Calculated properties

Task: estimate the r2SCAN+rVV10 result for HgHS [P2₁/c, monoclinic].
Answer: total magnetic moment per atom 0.0 μ_B/atom

Q: What does r2SCAN+rVV10 give for NbO(AsO4) [P4/n]?
A: The total magnetic moment per atom is 0.0 μ_B/atom.

Q: What does r²SCAN give for Ti₉O₂N₄ [P3̄c1, trigonal]?
A: The total magnetic moment per atom is 0.0 μ_B/atom.

Task: estimate the r2SCAN+U result for the barium iron tantalum oxide Ba₃FeTa₂O₉ [P3̄m1, trigonal].
Answer: total magnetic moment per atom 0.0 μ_B/atom

Task: estimate the HSE06+D3 result for Bi₂Ge₃O₉ [P6₃/m, hexagonal].
Answer: total magnetic moment per atom 0.0 μ_B/atom

Q: What does r2SCAN+U give for A-site-ordered perovskite CaCu₃Ti₄O₁₂?
A: The total magnetic moment per atom is 0.0 μ_B/atom.

Task: estimate the r2SCAN+U result for TlFeMo2O8 [P-3].
Answer: total magnetic moment per atom 0.0 μ_B/atom

Task: estimate the r²SCAN result for the lithium niobium boride LiNbB₄ [P6/mmm, hexagonal].
Answer: total magnetic moment per atom 0.0 μ_B/atom

Task: estimate the r²SCAN result for Zr4SiC2 [Cmcm].
Answer: total magnetic moment per atom 0.0 μ_B/atom

Task: estimate the r²SCAN result for In3SiO6 [R-3].
Answer: total magnetic moment per atom 0.0 μ_B/atom

Q: What does r²SCAN give for the erbium ruthenium iridium boride ErRu₂IrB₂ [Cmmm, orthorhombic] (remark: 4f moments left out)?
A: The total magnetic moment per atom is 0.0 μ_B/atom.

Q: What does r2SCAN+rVV10 give for the Pt-Zn-Ga compound Pt₂ZnGa₂ [P3̄m1, trigonal]?
A: The total magnetic moment per atom is 0.0 μ_B/atom.